A metal with a share of the trapped electrons at an O vacancy (charge 0) in amorphous indium gallium zinc oxide with an atomic ratio of In:Ga:Zn = 1:1:2 was studied in HSE06 on r2SCAN geometries (remark: such values missed their lab check; a learned potential made the glass; some sites include a lasting rearrangement of the glass), where its size of the quadrupole coupling C_Q of ⁷¹Ga (mean over 22 sites where that is Ga) equals 19.6 MHz, its size of the quadrupole coupling C_Q of ⁷¹Ga (lowest of 22 sites where that is Ga) equals 7.3 MHz, its size of the quadrupole coupling C_Q of ⁷¹Ga (highest of 22 sites where that is Ga) equals 55.4 MHz and its scatter (1σ) of the size of the quadrupole coupling C_Q of ⁷¹Ga (over 22 sites where that is Ga) equals 9.9 MHz.
A metal with a share of the trapped electrons at an O vacancy (charge 0) in low-density a-InGaZnO4 (ρ = 5.53 g/cm³) was studied in HSE06 on r2SCAN geometries (remark: such values missed their lab check; a learned potential made the glass; some sites may ionize in a larger cell; some sites include a lasting rearrangement of the glass), where its size of the quadrupole coupling C_Q of ⁷¹Ga (mean over 23 sites where that is Ga) equals 17.4 MHz, its size of the quadrupole coupling C_Q of ⁷¹Ga (lowest of 23 sites where that is Ga) equals 3.8 MHz, its size of the quadrupole coupling C_Q of ⁷¹Ga (highest of 23 sites where that is Ga) equals 28.5 MHz and its scatter (1σ) of the size of the quadrupole coupling C_Q of ⁷¹Ga (over 23 sites where that is Ga) equals 6.1 MHz.
The metal atom (of those within 4 Å) whose 1s level changes most at interstitial H (charge +1) in amorphous In-Ga-Zn oxide (In:Ga:Zn = 3:1:2) was studied in HSE06 on r2SCAN geometries (remark: such values missed their lab check; a learned potential made the glass; some sites aren't minima in HSE06; some sites include a lasting rearrangement of the glass), where its size of the quadrupole coupling C_Q of ⁷¹Ga (mean over 7 sites where that is Ga) equals 17.5 MHz, its size of the quadrupole coupling C_Q of ⁷¹Ga (lowest of 7 sites where that is Ga) equals 8.6 MHz, its size of the quadrupole coupling C_Q of ⁷¹Ga (highest of 7 sites where that is Ga) equals 27.6 MHz, its scatter (1σ) of the size of the quadrupole coupling C_Q of ⁷¹Ga (over 7 sites where that is Ga) equals 6.9 MHz, its size of the quadrupole coupling C_Q of ⁷¹Ga (mean over the 4 sites where it's bonded to 4 O) equals 16.8 MHz and its size of the quadrupole coupling C_Q of ⁷¹Ga (mean over the 3 sites where it's bonded to 5 O) equals 18.4 MHz.